Calculated properties

La- and Nb-codoped o-ZrO$_2$ (Pca2₁), La at 6.25% and Nb at 6.25% of the cation sublattice, (001)-oriented film at -2% epitaxial strain, biaxial, one Zr$_{28}$La$_2$Nb$_2$O$_{64}$ special quasirandom structure, uniform switching through the Pbcm phase, oxygen ions passing through the cation planes; LDA (remark: not checked against measurements); energy barrier to polarisation reversal, ΔE$_b$: 106.4 meV per formula unit; end-point energy difference of the switching path (final minus initial) at fixed dopant arrangement: 0.9 meV per formula unit; spontaneous polarisation along c, taken as half the switched charge: 68.0 μC/cm²
Hf$_{0.5}$Zr$_{0.5}$O$_2$:Er (Pca2₁, 6.25% cation-site substitution, 1.56% of O sites vacant for charge balance), (001) layer, 0% biaxial strain, one quasi-random Hf$_{15}$Zr$_{15}$Er$_2$O$_{63}$ structure, lowest polarization-inversion path found with no constraint on the path, 32 formula units; GGA-PBEsol (remark: not checked against measurements; the path passes a structure below both polar states); energy barrier to polarisation reversal, ΔE$_b$: 30.9 meV per formula unit
polar o-phase (Pca21) HfO$_2$ containing uncompensated O vacancies at a site concentration of 3.12%, (111) film, 0% biaxial strain, Hf$_{32}$O$_{62}$ supercell, uniform polarization reversal via the tetragonal phase; HSE06 on r2SCAN+rVV10 geometries (remark: not checked against measurements); energy barrier to polarisation reversal, ΔE$_b$: 76.0 meV per formula unit
Sr- and Mo-codoped o-HfO$_2$ (Pca2₁), Sr at 3.12% and Mo at 3.12% of the cation sublattice, no applied stress, Hf$_{30}$SrMoO$_{64}$ quasirandom supercell (one configuration), homogeneous reversal via polar-spacer layer interchange; r2SCAN+rVV10 (remark: not checked against measurements; another path to the same state is lower); energy barrier to polarisation reversal, ΔE$_b$: 70.9 meV per formula unit